Calculations on a surface Al atom (bonded to 3 N and F; 1.8 Å below the adsorbate-free surface's top heavy atom) beside intact adsorbed InMe3 on AlN(0001), with three F for every four top Al atoms (coverage 1.00 per nm²) with r²SCAN ΔSCF on r²SCAN+rVV10 geometries (remark: its lab check passed, but had no case like this; the slab has an unscreened polarization field; partly dissociated, with a bond stretched by over 18%; at best metastable, as a reacted form is lower; a bond of the surface opens) yield a final-state component of the Al 2p3/2 CLS (referenced to the substrate line) of 0.27 eV.